Calculated properties

Q: What does PBE+D3(BJ) give for a two-dimensional (2D) nanosheet of CdI2-type PtO2 (3L)?
A: The mean nearest-neighbour distance is 2.045 angstrom, the thickness between the outermost atoms is 10.31 angstrom and the mean layer spacing is 4.209 angstrom.

Task: estimate the LDA result for a film with its surfaces parallel to the (100) planes of SnMg (≈11-Å-thick layer with the outermost Mg substituted by Cd, indices in the ordered crystal's lattice basis).
Answer: mean nearest-neighbour distance 2.896 angstrom, thickness between the outermost atoms 9.315 angstrom and distance from a substituted site to the nearest host atom in the film 2.932 angstrom

Q: What does GGA-PBE give for a (100)-oriented surface of orthorhombic Pb5SSe4 (Immm) (8.7 Å thick film)?
A: The mean nearest-neighbour distance is 2.850 angstrom, the height difference between the highest and lowest nuclei in the film is 6.627 angstrom and the min. internuclear distance is 2.761 angstrom.

Q: What does r²SCAN give for a (110)-oriented surface of cubic RuMoSi (F-43m) (8.1 Å thick film)?
A: The mean nearest-neighbour distance is 2.422 angstrom, the height difference between the highest and lowest nuclei in the film is 6.048 angstrom and the min. internuclear distance is 2.390 angstrom.

Q: What does r²SCAN give for a (11-20)-oriented surface of trigonal AlGaBAs3 (P3m1) (5.8 Å thick film)?
A: The mean nearest-neighbour distance is 2.205 angstrom, the height difference between the highest and lowest nuclei in the film is 4.591 angstrom and the min. internuclear distance is 1.802 angstrom.

Task: estimate the GGA-PBE result for a (001)-oriented surface of tetragonal LuNaO2 (I41/amd) (10.1 Å thick film).
Answer: mean nearest-neighbour distance 2.191 angstrom

Task: estimate the GGA-PBEsol result for a (110) film of AlP (about 10 Å thick, with N for the outermost P).
Answer: mean nearest-neighbour distance 2.112 angstrom, thickness between the outermost atoms 6.564 angstrom and distance from a substituted site to the nearest host atom in the film 1.876 angstrom

Task: estimate the GGA-PBE result for the (11-20) surface of Ga2Al3As4Sb (R3m) (4.1 Å film).
Answer: mean nearest-neighbour distance 2.453 angstrom, height difference between the highest and lowest nuclei in the film 3.032 angstrom and min. internuclear distance 2.420 angstrom